Crystal, Theory, Ionization energy [eV], Electron affinity (EA) [eV]
"(2/3 NC + 1/3 P)/3C-SiC(111) (C face, ε = +3%)", HSE06, 10.3, 8.27